{"formula": "TaPO5", "sg": "#129", "xc": "DFT-PBEsol", "Voigt–Reuss–Hill shear modulus [GPa]": 73.58, "Young's modulus E in the Hill approximation [GPa]": 189.3, "C11 [GPa]": 362.4, "C12 [GPa]": 51.71, "C13 [GPa]": 80.70, "C33 [GPa]": 208.5}
{"formula": "InGa5P4As2", "sg": "#21", "case": "neutral gallium vacancy (site 2 of 3), calculated in a cell of 24 atoms", "xc": "DFT-r2SCAN", "mean radial displacement of the defect's first coordination shell (positive outward) [Å]": -0.114, "largest displacement of a host atom [Å]": 0.191}
{"formula": "Ir3CuZn4(100) slab", "sg": "#139", "case": "slab thickness = 6.3 Å", "xc": "SG4", "work function [eV]": 4.89}
{"formula": "two-layer pseudowollastonite (calcium metasilicate)", "case": "lutetium substituting for calcium (site 2 of 2), 1-in-6 replacement", "xc": "DFT-r2SCAN", "substitutional energy [eV]": 2.04}
{"formula": "La2PdO2", "sg": "I4/mmm", "case": "(100) surface, 5.9 Å film", "xc": "r²SCAN+D3(BJ)-ATM", "computed band gap [eV]": 0.00}
{"formula": "SrPtZn", "sg": "#62", "xc": "DFT-r2SCAN", "density of states within about 0.4 eV of the Fermi energy [states/eV per atom]": 0.312}
{"formula": "Sc5InN6", "sg": "#47", "case": "neutral native nitrogen interstitial, calculated in a cell of 48 atoms", "xc": "DFT-PBEsol", "total magnetic moment per cell [Bohr magnetons]": 1, "largest local spin magnetic moment μ_spin [Bohr magnetons]": 0.167}
{"formula": "La2Ir2Al2Ga", "sg": "C2/m", "xc": "DFT-HSE06", "E_form [eV per atom]": -0.88}
{"formula": "BaPtAl2", "sg": "#63", "xc": "PET-OMAD-S (machine-learned potential)", "incompressibility [GPa]": 59}
{"formula": "Ti4Co", "sg": "#87", "xc": "MEAM (force field)", "remark": "doubtful: it relaxed to a cell whose proportions differ from the given one's by over 8%", "incompressibility [GPa]": 125}
{"formula": "Ga4Al3As7", "sg": "Imm2", "case": "neutral Al interstitial, 28-atom cell", "xc": "DFT (LDA)", "remark": "doubtful", "total magnetic moment per cell [Bohr magnetons]": 0.308, "largest local spin magnetic moment μ_spin [Bohr magnetons]": 0.127}
{"formula": "DyAu2Al2", "sg": "#129", "xc": "DFT-PBEsol", "total magnetic moment per atom [Bohr magnetons per atom]": 0.94}
{"formula": "SnGe2Si2", "sg": "#44", "case": "neutral tin vacancy (site 1 of 2), calculated in a cell of 30 atoms", "xc": "DFT-HSE06", "computed energy gap between occupied and unoccupied states [eV]": 0.000}
{"formula": "SnSi4CGe4", "sg": "I-4m2", "case": "neutral Sn interstitial, 50-atom cell", "xc": "BLYP", "density of states within about 0.4 eV of the Fermi energy [states/eV per atom]": 0.212}
{"formula": "rh-indium(III) oxide", "case": "strontium substituting for indium, 1-in-16 replacement", "xc": "mBEEF", "remark": "doubtful: it includes the strain energy of another functional's geometry", "substitutional energy [eV]": -0.15}
{"formula": "stannite Cu2HgSnSe4", "sg": "I-42m", "case": "Cd substituting for Cu, 1 in 8", "xc": "SOGGA", "computed energy gap between occupied and unoccupied states [eV]": 0.000}
{"formula": "SrRh6Ge3Si", "sg": "#187", "case": "neutral native silicon interstitial, 33-atom simulation cell, with respect to the elemental phases", "xc": "DFT-PBEsol", "energy of formation [eV]": 2.13}
{"formula": "Ti3W4", "sg": "R-3m", "case": "(0001) surface, 12.7 Å film", "xc": "DFT-PBEsol", "computed band gap [eV]": 0.00}
{"formula": "LaBS3", "sg": "#11", "xc": "SevenNet-0 (machine-learned potential)", "cell volume per atom [Å^3/atom]": 21.9}
{"formula": "CuIn2Bi2", "sg": "#15", "case": "silver substituting for indium, 1-in-12 replacement", "xc": "DFT (LDA)", "remark": "doubtful: it includes the strain energy of another functional's geometry", "substitutional energy [eV]": 0.35}
{"formula": "Cd3HgSe4", "sg": "#6", "case": "neutral cadmium on the mercury site, biaxial ε∥ = -1.2% in (100) ({0001} in hexagonal indices), 32 atoms/cell, μi from the pure elements", "xc": "DFT-PBEsol", "energy of formation [eV]": -0.76}
{"formula": "CdAs2 (cadmium diarsenide)", "sg": "#98", "case": "niobium substituting for cadmium, 1-in-8 replacement", "xc": "DFT-HSE06", "remark": "doubtful: the moment doesn't fit the electron count, so bands are partly filled on this k-mesh", "computed largest gap near EF [eV]": 0.344, "computed energy gap between occupied and unoccupied states [eV]": 0.000, "total magnetic moment per cell [Bohr magnetons]": 2, "largest local spin magnetic moment μ_spin [Bohr magnetons]": 1.383, "expt.": "undoped CdAs2 (I4122): band gap = 1.0 eV (approximate value, crystalline)"}
{"formula": "MoW7N8", "sg": "#44", "xc": "DFT-r2SCAN", "E_form [eV per atom]": -0.30}
{"formula": "V2AlGa2", "sg": "#1", "xc": "v2-sregTM", "density of states within about 0.4 eV of the Fermi energy [states/eV per atom]": 0.470}
{"formula": "Hf2CoGe2(100) slab", "sg": "#127", "case": "slab thickness = 6.2 Å", "xc": "DFT-r2SCAN", "surface energy σ [J/m2]": 1.79}
{"formula": "Fe3CoNi(110) slab", "sg": "#99", "case": "slab thickness = 3.5 Å", "xc": "DFT-PBEsol", "total magnetic moment per atom [Bohr magnetons per atom]": 2.23}
{"formula": "AuAg2", "sg": "I41/amd", "case": "neutral Ag-on-Au antisite, 24-atom cell, Ag-rich", "xc": "TM", "remark": "doubtful: it includes the strain energy of another functional's geometry", "energy of formation [eV]": 0.00}
{"formula": "tetragonal GeS2", "sg": "I-42d", "case": "neutral Ge interstitial, 30-atom cell, Ge-rich", "xc": "DFT-PBEsol", "energy of formation [eV]": 1.41}
{"formula": "Cs2AgBi", "sg": "#63", "xc": "DFT-r2SCAN", "a-axis lattice constant [Å]": 11.84, "b lattice parameter [Å]": 8.559, "c lattice constant [Å]": 7.029, "crystal density [g/cm3]": 5.433, "mean nearest-neighbour (NN) spacing [Å]": 3.347, "average distance between Ag and its 2 nearest neighbours [Å]": 2.776}
{"formula": "Mg3Au4Sn", "sg": "#229", "case": "gallium substituting for tin, 1-in-4 replacement", "xc": "TM", "density of states within about 0.4 eV of the Fermi energy [states/eV per atom]": 0.288}
{"formula": "VMo4Ge3(101) slab", "sg": "#140", "case": "slab thickness = 4.3 Å", "xc": "DFT-HSE06", "density of states within about 0.2 eV of the Fermi energy [states/eV per atom]": 0.356}
{"formula": "V2Mo3Cr4", "sg": "#164", "xc": "DFT-PBEsol", "density of states within about 0.2 eV of the Fermi energy [states/eV per atom]": 0.532, "Voigt–Reuss–Hill shear modulus [GPa]": 108.3, "Young's modulus E in the Hill approximation [GPa]": 285.4, "C11 [GPa]": 397.5, "C12 [GPa]": 180.6, "C13 [GPa]": 205.3}